Simulation summary

rhombohedral NaBi$_{2}$TaO$_{6}$ [R3], +1.5% (10$\bar{1}$0) biaxial strain by HSEsol -> computed energy gap 4.12 eV
rhombohedral Hf$_{2}$InS [R3m] by HSE06 -> computed energy gap 0.00 eV
Ra4SbP3H4 [R3m] by rMS-RPBEl -> computed energy gap 1.09 eV
orthorhombic BaBeSi [Pnma] by MS-PBEl -> computed energy gap 0.00 eV